DFT results

trigonal Fe<sub>3</sub>Co<sub>4</sub>Ge<sub>2</sub>(0001) (P-3m1), 22.1 Å slab by DFT-r2SCAN => density of electronic states g(E) within roughly 0.2 eV on either side of the Fermi level 0.351 states/eV per atom, spin polarization near E<sub>F</sub> 0.69 %, largest local magnetic moment (spin contribution) 3.168 Bohr magnetons
Ba2CoWO6 (Fm-3m), Sb substituting for Co, 1 in 4 by DFT-r2SCAN => density of electronic states g(E) within roughly 0.4 eV on either side of the Fermi level 0.229 states/eV per atom, spin polarization near E<sub>F</sub> -89.30 %, cell spin magnetic moment 7.771 Bohr magnetons, largest local magnetic moment (spin contribution) 2.492 Bohr magnetons